Calculated properties

According to r²SCAN, La4Ir2F (Fd-3m) has a field gradient Vzz (Ir) of 0.93 ×10²¹ V/m² and a field gradient's asymmetry (Ir) of 0.00.
According to r2SCAN+rVV10, AgBiMgTe3 (silver bismuth magnesium telluride) (P21/m) has a field gradient Vzz (Mg) of -2.45 ×10²¹ V/m², a field gradient's asymmetry (Mg) of 0.12, a quadrupole coupling size (Mg) of 11.8 MHz and a highest NQR line (Mg) of 3.53 MHz.
According to r²SCAN, intermetallic AuZn2 (Pnma) has a field gradient Vzz (Au) of 8.24 ×10²¹ V/m², a field gradient's asymmetry (Au) of 0.16, a quadrupole coupling size (Au) of 109 MHz and a highest NQR line (Au) of 54.7 MHz.
At the r²SCAN level, intermetallic MoPd4Pt4 (I4/mmm) shows a field gradient Vzz (Pt) of -9.88 ×10²¹ V/m² and a field gradient's asymmetry (Pt) of 0.26.
At the r²SCAN level, Y5Ru2Au (I4/mcm) shows a field gradient Vzz (Au) of -6.51 ×10²¹ V/m² and a field gradient's asymmetry (Au) of 0.00.
According to r²SCAN, Y2PtCu (P21/m) has a field gradient Vzz (Pt) of -18.9 ×10²¹ V/m² and a field gradient's asymmetry (Pt) of 0.41.
According to r²SCAN, Ti3Pt2Zn (Pmma) has a field gradient Vzz (Pt) of -13.2 ×10²¹ V/m² and a field gradient's asymmetry (Pt) of 0.27.
At the r²SCAN level, intermetallic CrPt8Ga2 (C2/m) shows a field gradient Vzz (Cr) of 0.25 ×10²¹ V/m², a quadrupole coupling size (Cr) of 0.908 MHz and a highest NQR line (Cr) of 0.472 MHz.
According to r²SCAN, Pd2PtAg2Au2 (C2/m) has a field gradient Vzz (Au) of -5.20 ×10²¹ V/m², a field gradient's asymmetry (Au) of 0.17, a quadrupole coupling size (Au) of 68.8 MHz and a highest NQR line (Au) of 34.5 MHz.
At the r²SCAN level, CaY2IrO6 (calcium yttrium iridium oxide) (P21/c) shows a field gradient Vzz (Ir) of -33.1 ×10²¹ V/m², a field gradient's asymmetry (Ir) of 0.30, a quadrupole coupling size (Ir) of 652 MHz and a highest NQR line (Ir) of 331 MHz.
At the r²SCAN level, ScIrH3 (Cmcm) shows a field gradient Vzz (Ir) of 22.1 ×10²¹ V/m² and a field gradient's asymmetry (Ir) of 0.09.
According to r²SCAN, intermetallic La4Pd (I4/m) has a field gradient Vzz (La) of 6.68 ×10²¹ V/m², a field gradient's asymmetry (La) of 0.34, a quadrupole coupling size (La) of 33.3 MHz, a highest NQR line (La) of 7.05 MHz, a field gradient Vzz (Pd) of 3.56 ×10²¹ V/m² and a field gradient's asymmetry (Pd) of 0.00.